DFT results

Crystal	System	Theory	Remark	Enthalpy of mixing from the two-dimensional end members HfZrSeS5 and HfZrSeO5 of the same structure type [meV/atom]
HfZrSeS2O3	sheet	PBE	doubtful: the cell and its end members may not have kept one structure	117.7